Computed values

crystal; symmetry; theory; energy of formation [eV per atom]; observed
SnGeTeSe; R3m; r2SCAN+rVV10; -0.18; -
GaZn11Y; C2/m; r²SCAN; -0.19; -
CuMgZnF6; P42nm; r²SCAN; -2.73; -
ZrRhGa; P-62m; r²SCAN; -0.90; -
Pd7Hf3; C2/m; r²SCAN; -0.80; -
K2PuW3O12; R-3m; r²SCAN; -2.50; -
ZrCoSr2O6; Fm-3m; r2SCAN+U; -2.78; -
SnIn4S7; Pc; r2SCAN+rVV10; -0.67; -
BaLiP; P-6m2; r2SCAN+rVV10; -1.08; -
AgMg6Sc; P-6m2; r²SCAN; 0.00; -
AcCsTe4; P4/nbm; r2SCAN+rVV10; -1.22; -
Ga2RuY; P21/m; r²SCAN; -0.62; -
UCeTl2S4; P2/m; r2SCAN+rVV10; -1.50; -
ZrTi6Pb4; R-3m; r²SCAN; -0.21; -
ZnF2; Cmce; r2SCAN+rVV10; -2.52; ZnF2 (rutile, P42/mnm): formation enthalpy -176 kcal/mol
Ca3BN3; P63/m; r²SCAN; -1.19; -
Ni15Co4W; P4/mmm; r²SCAN; 0.02; -
PdRb4O2; R-3m; r2SCAN+rVV10; -0.91; -
Gd2Co2Br; P-6m2; r²SCAN; -0.70; -
PdRhCa2N; P4/mmm; r²SCAN; -0.68; -
CuIrCoSi; F-43m; r²SCAN; -0.28; -
Ir3ZrY2; P-3m1; r²SCAN; -0.86; -
CuPtCl5; C2/c; r2SCAN+rVV10; -0.65; -
WNb2MnLi4O12; P1; r2SCAN+U; -2.51; -
Ti3Eu2Na2O10; I4/mmm; r²SCAN; -3.05; -
In4Au4Mg3; Immm; r²SCAN; -0.36; -
Bi3Rh4MgSr2; P-4m2; r²SCAN; -0.50; -
Zn3Cr4Nb2C3; C2/c; r²SCAN; -0.21; -
KBaFeF6; P312; r2SCAN+U; -3.23; -
AgTl3Cs4Br8; R-3m; r2SCAN+rVV10; -1.37; -
Zn6Au3La2; P-62m; r²SCAN; -0.49; -
BaScCr2O8; P-3m1; r2SCAN+U; -2.54; -